Formula	Symmetry	System	Functional	Remark	Result
3C-SiC	#216	Ti atom occupying a C lattice site (Ti_C), in the growth that favours it most, with chemical potentials relative to the elements of -1.56 eV for Ti and -0.54 eV for C	r²SCAN with HSE06 band edges	the defect may not keep this charge in a larger cell; an unsure finite-size correction; not checked against measurements	formation energy at the VBM for charge state +4 4.60 eV
β-Si3N4(0001) with surface densities of 6.0 nm⁻² for NH2 and 6.0 nm⁻² for NH	-	band of the scissor of NH2 bonded to Si (6 modes per cell) at the reacting site after the step N-H* + MoCl5 → N-MoCl4* + HCl, 1.5 nm² cell	PBEsol	not checked against measurements; the product may have lower forms	surface-normal component of the infrared intensity per cell 130 km/mol
the reaction Mo(NH)I* → Mo(NH)* + I* on Mo/N-terminated β-Mo2N(001)	-	-	r²SCAN+rVV10//rev-vdW-DF2	the same calculation in rev-vdW-DF2 missed its lab check; the program warned about an electronic state	energy barrier for the surface reaction from the adsorbed initial state 0.48 eV
Ru	#194	Re_Ru at a basal <a>-type edge dislocation, Burgers vector 1/3⟨11-20⟩, line along ⟨1-100⟩, glide plane (0001), one defect per 9.3 Å of line	PBEsol	-	Re nearest-neighbour distance at the dislocation core 2.58 Å; q_Löwdin(Re) at the dislocation core 0.25 e; distance from the dislocation core center to the most stable site 4.1 Å; excess Voronoi volume of its most stable site in the clean dislocation core 3.9 %